C8H28F10N4O2Ti2 (P21/c), at 2.5 GPa by r2SCAN (remark: not the ground state) => lowest zone-center optical phonon frequency (negative if imaginary) 51.06 1/cm
Ni₂SbPO₈ (Imm2, no. 44) by SevenNet-0 (machine-learned potential) => lowest zone-center optical phonon frequency (negative if imaginary) -235.4 1/cm
BaZrN₂ (R3̄m, no. 166) by PBEsol => lowest zone-center optical phonon frequency (negative if imaginary) -31.72 1/cm
Cr₅Cu (P4/mmm, no. 123) by PBEsol => lowest zone-center optical phonon frequency (negative if imaginary) 95.37 1/cm